Simulation summary

crystal; symmetry; system; method; remark; result; experiment
Pd2CuSn; P-6m2; -; LAK; -; volume 19.5 Å³/atom; -
AsTaO₄; Cmmm, orthorhombic; -; DFT-LDA; -; volume 11.9 Å³/atom; -
IrSi; P2₁3, cubic; -; SevenNet-0 (machine-learned potential); -; formation enthalpy -0.63 eV/atom; IrSi (Pnma): formation enthalpy -134 kJ/mol (298 K)
MgZn₅O₆; P3m1, trigonal; +2% biaxial strain in the (0001) plane, other dimensions held; PBE0@PBE; -; calculated VBM–CBM gap 3.34 eV; -
K₂WCl₆; Fm-3m, cubic; at 1 GPa; GGA-PBEsol; -; N(EF) 1.119 states/eV per atom; -
Sn₂SSe; R-3m, rhombohedral; R-3m order with 25% unlike pairs; PET-OMAD-S (machine-learned potential); -; formation enthalpy -0.45 eV/atom; -
Hf₂SnGeO₈; Cmmm, orthorhombic; -0.75% biaxial strain in the (010) plane; r²SCAN; -; effective mass of electrons 0.38 m₀; -
monoclinic HfO₂; P2₁/c, monoclinic; -3% uniaxial strain along [001]; GGA-PBEsol; doubtful; harmonic mean of the directional hole effective masses 1.786 m₀; -
Ge₂Bi₂Te₅; Cm, monoclinic; +1% biaxial strain in the (010) plane; PET-OMAD-S (machine-learned potential); -; volume 31.9 Å³/atom; -
VHfCN; P4/mmm, tetragonal; +2% biaxial strain in the (001) plane; r²SCAN; -; "density of states within about 0.2 eV of the Fermi energy 0.399 states/eV per atom; average electron speed at the Fermi level 4.348 10⁵ m/s"; -
TaZr₃Si₃Ge; Pmm2, orthorhombic; -; PET-MAD-S 1.6 (machine-learned potential); -; volume 17.9 Å³/atom; -
AlBiFe₂O₆; R3, rhombohedral; -0.75% uniaxial strain along [0001]; GGA-PBEsol; -; volume 10.8 Å³/atom; -
pyrite-type PdS2; Pa-3; -; PBE+D3(BJ); -; "density of states within about 0.4 eV of the Fermi energy 0.563 states/eV per atom; energy difference ΔE with respect to the Pbca phase 14.66 meV per atom"; -
CsLaZr2O6; Amm2; -2% uniaxial strain along [010]; r²SCAN; -; effective mass of electrons 0.68 m₀; -
Mn3CoNi4; Cmmm; -; MEAM (force field); doubtful: it relaxed to a cell whose proportions differ from the given one's by over 8%; volume 11.5 Å³/atom; -
SnGeSb4S8; -; sheet; HSE03; -; calculated min. direct gap 0.941 eV; -
BiSb3Se3Te3; R3m; -; PET-MAD-S 1.6+D3(BJ) (machine-learned potential); -; "modulus of rigidity (Hill average) 18.45 GPa; isotropic Young's modulus in the Voigt–Reuss–Hill (VRH) scheme 46.49 GPa"; -
K₃Ag₃Bi₂; P-6m2, hexagonal; -; r²SCAN; -; "mass per unit volume 5.628 g/cc; mean distance to the closest neighbouring atom 3.080 Å; lattice constant a 5.446 Å; lattice constant c 9.867 Å; average distance from the Ag site to its first coordination shell 3.439 Å"; -
Cu₂InAlO₄; P2/m, monoclinic; -; MACE-MPA-0 (machine-learned potential); -; lowest optical phonon frequency at Γ (imaginary shown as negative) 91.02 cm-1; -
ScAlO3; Cm; -; GGA-PBE; doubtful: it includes the strain energy of another functional's geometry; formation enthalpy -3.14 eV/atom; -
α-NaS; -; -; GGA-PBE; -; calculated VBM–CBM gap 0.88 eV; -
Y₆ScAlN₈; R-3m, rhombohedral; -; PET-OMAD-S (machine-learned potential); -; volume 13.1 Å³/atom; -
TaTi₃Si₄; Pmmm, orthorhombic; +2.4% biaxial strain in the (100) plane; WC; -; density of states within about 0.2 eV of the Fermi energy 0.601 states/eV per atom; -
Nb₂WVO₈; Cmm2, orthorhombic; -; GGA-PBEsol; -; formation enthalpy -2.45 eV/atom; -